First-principles data

| compound | system | theory | remark | result |
|---|---|---|---|---|
| amorphous In-Zn oxide (In:Zn = 5:1) | O atom (neighbours In at 2.10 Å (which has 5 O), In at 2.22 Å (6 O), In at 2.28 Å (6 O), In at 2.31 Å (5 O); 2.45 Å from the defect) at an O vacancy holding one H (charge +1; as H on metal; the missing O was bonded to 3 In and 1 Zn; nearest metals In at 1.8 Å, In at 2.0 Å, Zn at 2.2 Å, In at 2.4 Å and In at 3.4 Å) | r2SCAN | such values missed their lab check; a learned potential made the glass; includes a lasting rearrangement of the glass; the sign means little, as η is near 1 | ¹⁷O NMR quadrupolar coupling parameter C_Q 1.24 MHz; quadrupolar asymmetry 0.90 |
| amorphous In-Ga-Zn oxide (In:Ga:Zn = 1:4:1) | O atom (bonded to 2 Ga and 1 Zn; to 1 In and 2 Ga without the defect; 3.99 Å from the defect) at an O vacancy (charge 0; the missing O was bonded to 1 In and 2 Ga; nearest metals In at 1.2 Å, Ga at 1.6 Å, Ga at 3.2 Å, Ga at 3.3 Å and Ga at 3.4 Å) | HSE06 on r²SCAN geometries | such values missed their lab check; a learned potential made the glass; includes a lasting rearrangement of the glass | ¹⁷O NMR quadrupolar coupling parameter C_Q -3.82 MHz |